Computed values

Compound & Space group & System & Method & Remark & Result \\
\hline
PtTe & R$\bar{3}$m, rhombohedral & 2D slab, 1 layer & DFT (PBE) & - & electron work function 4.51 eV \\
Na$_{2}$Ti$_{2}$Sb$_{2}$O & I4/mmm, tetragonal & - & r2SCAN+rVV10 & - & DOS within ~0.4 eV of E$_{F}$ 0.444 states/eV per atom \\
SiGe$_{2}$C & P$\bar{4}$m2, tetragonal & - & DFT-LDA & - & cell volume per atom 15.7 Å³ per atom \\
CaF2-type CoSi$_{2}$ & - & (110) slab, 9.4 Å film & r2SCAN meta-GGA & - & DOS within ~0.2 eV of E$_{F}$ 0.516 states/eV per atom \\
IrCu$_{5}$Al$_{6}$ & Pmmm, orthorhombic & substitutional iron on the copper site (Fe$_\text{Cu}$) (next to 8 Al, 5 Cu and 1 Ir), 1 in 10 & DFT (PBEsol) & - & ΔE$_{sub}$ -0.64 eV \\
SrCd2P2 & P-3m1 & (0001) surface, 22.0 Å film & HSE06@PBE & - & E$_{vac}$ − E$_{CBM}$ 3.25 eV \\
RuNiGe$_{2}$ & Pmn2$_{1}$, orthorhombic & substitutional platinum on the ruthenium site (Pt$_\text{Ru}$), 1 in 8 & PET-OMAD-S (machine-learned potential) & - & ΔE$_{sub}$ 0.00 eV \\
Fe & - & slab model of the (001) surface, about 8 Å thick, with Ni for the outermost Fe & DFT (PBE) & - & calculated energy gap 0.00 eV \\
Fe$_{3}$NiB$_{2}$ & Fmm2, orthorhombic & (110) slab, 3.5 Å film & DFT-LDA & - & surface energy 3.09 J m⁻² \\
FeCoNi & - & slab model of the (100) surface, about 12 Å thick ({0001} on the underlying hexagonal axes), with Mn for the outermost Co & DFT-LDA & doubtful & average nearest-neighbor distance 2.353 Å; separation of the outermost nuclei along the surface normal 9.872 Å; shortest interatomic distance between a substituted site and the remainder of the film 2.302 Å \\
In$_{2}$Al$_{2}$Se$_{3}$Te$_{3}$ & - & neutral tellurium-on-selenium antisite (Te$_\text{Se}$) (next to 1 Al and 2 In) in a sheet, 20-atom cell, from the pure elements & AM05 & doubtful: it includes the strain energy of another functional's geometry & formation energy E$_{f}$ 0.64 eV \\
Y2TaNbO8 & C2 & Br substituting for O (site 1 of 4), 1 in 16 & r2SCAN+rVV10 & - & total spin magnetic moment of the cell 1 μB; largest on-site spin moment 0.364 μB \\